When a Zn atom (bonded to 4 O; 3.76 Å from the defect) at an O vacancy (charge 0; the missing O was bonded to 3 Ga; nearest metals Ga at 1.5 Å, Ga at 1.9 Å, Ga at 2.1 Å, Zn at 3.2 Å and Zn at 3.6 Å) in amorphous Ga-Zn-O with Ga:Zn = 1:1 is calculated with LAK on r2SCAN geometries (remark: such values missed their lab check; a learned potential made the glass; includes a lasting rearrangement of the glass), the C_Q (e²qQ/h) of ⁶⁷Zn is -21.4 MHz.
When a Zn atom (bonded to 4 O; 3.13 Å from the defect) at interstitial H (charge +1; as a hydroxyl; nearest metals Zn at 2.4 Å, Zn at 2.6 Å, Zn at 3.1 Å, Ga at 3.1 Å and Zn at 3.1 Å) in amorphous Ga-Zn-O with Ga:Zn = 1:5 is calculated with HSE06 on r2SCAN geometries (remark: such values missed their lab check; a learned potential made the glass), the C_Q (e²qQ/h) of ⁶⁷Zn is 23.3 MHz.
When a Zn atom (bonded to 4 O; 3.26 Å from the defect) at an O vacancy (charge +2; the missing O was bonded to 3 In; nearest metals In at 2.1 Å, In at 2.5 Å, In at 2.8 Å, Zn at 3.0 Å and Zn at 3.3 Å) in amorphous In-Zn oxide (In:Zn = 2:1) is calculated with r2SCAN meta-GGA (remark: such values missed their lab check; a learned potential made the glass; includes a lasting rearrangement of the glass), the C_Q (e²qQ/h) of ⁶⁷Zn is -10.4 MHz and the EFG tensor asymmetry is 0.30.
We ran LAK on r2SCAN geometries on a Zn atom (with a share of the trapped electrons; neighbours O at 2.02, 2.02 and 2.04 Å; nearest metal In at 2.75 Å; 1.69 Å from the defect) at an O vacancy (charge 0; the missing O was bonded to 3 In and 1 Zn; nearest metals Zn at 1.7 Å, In at 2.0 Å, In at 2.2 Å, In at 2.8 Å and Zn at 3.0 Å) in amorphous indium gallium zinc oxide with an atomic ratio of In:Ga:Zn = 5:1:3 (remark: such values missed their lab check; a learned potential made the glass; it may ionize in a larger cell) and found that its C_Q (e²qQ/h) of ⁶⁷Zn is 12.0 MHz and its EFG tensor asymmetry is 0.72.
We ran r2SCAN meta-GGA on a Zn atom (neighbours O at 1.94, 2.03, 2.08, 2.11 and 2.16 Å; nearest metal Zn at 2.68 Å; 2.79 Å from the defect) at interstitial H (charge +1; as a hydroxyl; nearest metals Zn at 2.2 Å, In at 2.5 Å, In at 2.7 Å, Zn at 2.8 Å and Zn at 2.9 Å) in amorphous In-Zn-O with In:Zn = 1:2 (remark: such values missed their lab check; a learned potential made the glass) and found that its C_Q (e²qQ/h) of ⁶⁷Zn is -13.9 MHz and its EFG tensor asymmetry is 0.78.
We ran LAK on r2SCAN geometries on a Zn atom (bonded to 4 O at 1.89 to 2.08 Å) in amorphous In-Zn oxide (In:Zn = 1:1) (defect-free, quenched sample 5) (remark: such values missed their lab check; a learned potential made the glass) and found that its C_Q (e²qQ/h) of ⁶⁷Zn is -27.1 MHz.
When a Zn atom (bonded to 4 O; 3.89 Å from the defect) at an O vacancy holding one H (charge +1; as H on metal; the missing O was bonded to 2 In and 1 Zn; nearest metals In at 2.1 Å, Zn at 2.5 Å, Zn at 2.6 Å, In at 2.7 Å and Zn at 3.2 Å) in amorphous indium gallium zinc oxide with an atomic ratio of In:Ga:Zn = 2:1:2 is calculated with r2SCAN meta-GGA (remark: such values missed their lab check; a learned potential made the glass), the C_Q (e²qQ/h) of ⁶⁷Zn is 28.3 MHz and the EFG tensor asymmetry is 0.64.
When a Zn atom (bonded to 4 O; 3.77 Å from the defect) at interstitial H (charge -1; as H on metal; nearest metals Zn at 1.7 Å, Zn at 1.8 Å, Zn at 1.9 Å, Ga at 3.5 Å and In at 3.5 Å) in amorphous indium gallium zinc oxide with an atomic ratio of In:Ga:Zn = 2:1:3 is calculated with r2SCAN meta-GGA (remark: such values missed their lab check; a learned potential made the glass; usually not the lowest form at this charge; includes a lasting rearrangement of the glass), the C_Q (e²qQ/h) of ⁶⁷Zn is -26.0 MHz and the EFG tensor asymmetry is 0.65.